Simulation summary

YScGaN3 [P3m1, trigonal] / PBEsol / elastic constant C13 100.2 GPa / elastic constant C33 378.7 GPa / elastic constant C44 80.53 GPa / Poisson's ratio (Hill average) 0.311 / longitudinal speed of sound in a polycrystal 7.245 km/s / transverse speed of sound in a polycrystal 3.793 km/s
BeCd2HgTe4 [Pm, monoclinic], (010) biaxial strain, ε = -1.5% / PBE0@PBE / calculated smallest direct gap 2.021 eV